crystal  symmetry  functional  ΔE<sub>mix</sub> vs. P-3 Sn<sub>3</sub>As<sub>2</sub>S<sub>6</sub> and P-3 Sn<sub>3</sub>As<sub>2</sub>Se<sub>6</sub> [meV atom⁻¹]
Sn<sub>3</sub>As<sub>2</sub>Se<sub>3</sub>S<sub>3</sub>  #1  HSE  0.756